Simulation summary

GGA-PBEsol gives W4NiGaS8 in F-43m (remark: without LO-TO splitting) a highest-frequency Γ mode without LO–TO splitting of 584 1/cm.
SevenNet-l3i5 (machine-learned potential) gives orthorhombic CuZn7 in Fmmm, No. 69 (biaxial ε∥ = -3%, (010) plane) a strain energy per atom of 6.544 meV per atom and a mean in-plane stress (negative in compression) of -2.557 GPa.
GGA-PBEsol predicts that trigonal AlAsInP in P3m1, No. 156 has a cell volume per atom of 24 Å3/atom.
HSE06+D3 gives monoclinic C5H4N2O2 in P21/m, No. 11 (-3% uniaxial deformation along [010]) a theoretical band gap Eg of 4.4 eV.
GGA-PBEsol gives tetragonal CaN2Ti in I41/amd, No. 141 an E_f of -1.4 eV atom⁻¹.
BEEF-vdW gives tetragonal Au5Ta3 in P4/mmm, No. 123 a spectral reflectance at 589 nm of 53.94 %, a refractive index at 589 nm of 3.381, a k at 589 nm of 3.189, a refractive index at 193 nm of 1.831 and a k at 193 nm of 2.141.
mTASK predicts that tetragonal FeGe2MnZr in I-4m2, No. 119 (1.5 GPa) has a theoretical band gap Eg of 0.0 eV.
vdW-DF2 gives tetragonal Lu2O5Sr2 in P4/mmm, No. 123 a theoretical Eg (direct) of 2.378 eV.